First-principles data

Q: What does a fit to the RPA's screening (on r²SCAN's bands) give for Ga5V4O16(PO4)·H2O in P1?
A: The inverse range of the screening is 1.21 Å⁻¹.

Task: estimate the a fit to the RPA's screening (on r²SCAN's bands) result for orthorhombic BeSiN2 in Pna2_1.
Answer: inverse range of the screening 1.49 Å⁻¹

Q: What does a fit to the RPA's screening (on r²SCAN's bands) give for LaZrO2N in Pnma?
A: The inverse range of the screening is 1.42 Å⁻¹.

Q: What does a fit to the RPA's screening (on r²SCAN's bands) give for β-Sb2O3?
A: The inverse range of the screening is 1.28 Å⁻¹.

Task: estimate the a fit to the RPA's screening (on r²SCAN's bands) result for Cs6TlPb5Br18 in P-1.
Answer: inverse range of the screening 1.07 Å⁻¹

Task: estimate the a fit to the RPA's screening (on r²SCAN's bands) result for RbAgZrSeS2 in P2_1/m.
Answer: inverse range of the screening 1.24 Å⁻¹

Q: What does a fit to the RPA's screening (on r²SCAN's bands) give for KAg2SbS4 in I-42m?
A: The inverse range of the screening is 1.23 Å⁻¹.

Task: estimate the a fit to the RPA's screening (on r²SCAN's bands) result for ThTe2 in P-3m1.
Answer: inverse range of the screening 1.17 Å⁻¹

Q: What does a fit to the RPA's screening (on r²SCAN's bands) give for MgSO4 in Cmcm?
A: The inverse range of the screening is 1.48 Å⁻¹.

Task: estimate the a fit to the RPA's screening (on r²SCAN's bands) result for Pb5Hf4ZrO15 in R3m.
Answer: inverse range of the screening 1.36 Å⁻¹

Q: What does a fit to the RPA's screening (on r²SCAN's bands) give for Hg2SnSiP4 in I-4?
A: The inverse range of the screening is 1.22 Å⁻¹.

Task: estimate the a fit to the RPA's screening (on r²SCAN's bands) result for K8Tl3Ta2O6F9 in I4mm.
Answer: inverse range of the screening 1.29 Å⁻¹

Task: estimate the a fit to the RPA's screening (on r²SCAN's bands) result for Cu2Ta4O11 in C2/c.
Answer: inverse range of the screening 1.36 Å⁻¹

Task: estimate the a fit to the RPA's screening (on r²SCAN's bands) result for Cu2Al2TeS3 in C2.
Answer: inverse range of the screening 1.26 Å⁻¹

Q: What does a fit to the RPA's screening (on r²SCAN's bands) give for Zn2SnSiP4 in I-4?
A: The inverse range of the screening is 1.24 Å⁻¹.

Task: estimate the a fit to the RPA's screening (on r²SCAN's bands) result for LiSrAl2N3 in P63/mmc.
Answer: inverse range of the screening 1.34 Å⁻¹

Q: What does a fit to the RPA's screening (on r²SCAN's bands) give for KBaZrTaO6 in F-43m?
A: The inverse range of the screening is 1.41 Å⁻¹.

Q: What does a fit to the RPA's screening (on r²SCAN's bands) give for AgInSi2As4 in I-4?
A: The inverse range of the screening is 1.21 Å⁻¹.

Q: What does a fit to the RPA's screening (on r²SCAN's bands) give for BiPO4 in I4_1/amd?
A: The inverse range of the screening is 1.36 Å⁻¹.

Task: estimate the a fit to the RPA's screening (on r²SCAN's bands) result for Li4CuGaSe4 in P2_1/m.
Answer: inverse range of the screening 1.19 Å⁻¹

Task: estimate the a fit to the RPA's screening (on r²SCAN's bands) result for RbHgBr3 in P4/mmm.
Answer: inverse range of the screening 1.18 Å⁻¹

Task: estimate the a fit to the RPA's screening (on r²SCAN's bands) result for Cs2AgLuCl6 in Fm-3m.
Answer: inverse range of the screening 1.28 Å⁻¹

Task: estimate the a fit to the RPA's screening (on r²SCAN's bands) result for La2BeGeO6 in Fm-3m.
Answer: inverse range of the screening 1.52 Å⁻¹

Q: What does a fit to the RPA's screening (on r²SCAN's bands) give for Tl3Zn2Ta3O14 in R-3m?
A: The inverse range of the screening is 1.37 Å⁻¹.